First-principles data

| Compound | Symmetry | Functional | Remark | Alloy formation enthalpy from the R-3m parent compounds Ti$_2$V$_3$Fe and Ti$_2$Nb$_3$Fe [meV/atom] |
|---|---|---|---|---|
| Ti$_2$Nb$_2$VFe | No. 12 | AM05 | doubtful: it includes the strain energy of another functional's geometry | 25.79 |